Hf2CoSb in P21/m by mBEEF => computed band gap 0.00 eV
Pt3Ag2, (0001) slab, film thickness ~12 Å by PBEsol+SOC => computed band gap 0.00 eV
TiCl2 in R3m by LDA (VWN) => computed band gap 0.77 eV
BaCa2La3Ge3Sn3 in C2 by AM05 => computed band gap 0.00 eV
In4AlP2Sb3(010) in Cm, 6.5 Å slab by DFT-HSE06 => computed band gap 0.88 eV
Fe4PtNi, (110) slab, around 8 Å in thickness, indices relative to the ordered structure's axes by PBEsol+DMFT => computed band gap 0.00 eV
AgSnCrSe3(110) in Cmcm, 10.8 Å slab by DFT-PBEsol => computed band gap 0.00 eV
Pd4Ni2Ge2Si in Amm2, (010) surface, 21.7 Å film by HISS => computed band gap 0.00 eV